{"compound": "rutile (TiO₂)", "system": "Y_Ti center, charge 0, spin 1/2, about C1 symmetry, nucleus: O with 3 Ti at 1.93 to 2.04 Å, 2.73 Å from the atom with the most spin", "method": "r2SCAN on HSE06 geometries", "remark": "in a test radical the isotropic part was over 25% off the all-electron value", "isotropic hyperfine interaction with the oxygen-17 nucleus [MHz]": -8.13, "uniaxial hyperfine constant b of the oxygen-17 nucleus (A∥ = a + 2b) [MHz]": -6.77}
{"compound": "monoclinic HfO₂", "space_group": "P2₁/c, monoclinic", "system": "Ta_Hf–Sn_Hf complex, charge 0, spin 1/2, about C1 symmetry, nucleus: Ta with 7 O at 1.92 to 2.21 Å, part of the defect, 3.45 Å from the atom with the most spin", "method": "HSE06", "remark": "transition-metal guests' couplings missed their lab check; this charge is never the stable one; much of the isotropic part may be the PAW potential's error; the PAW potential made test molecules' isotropic parts too large; the orbital term is left out, and may be large; the isotropic part lacks core polarization; in a test radical the isotropic part was over 25% off the all-electron value", "A(¹⁸¹Ta) principal component (smallest in magnitude) [MHz]": -45.2, "¹⁸¹Ta principal hyperfine constant of second-largest magnitude [MHz]": -67.4, "¹⁸¹Ta hyperfine tensor principal value of largest magnitude [MHz]": -73.6}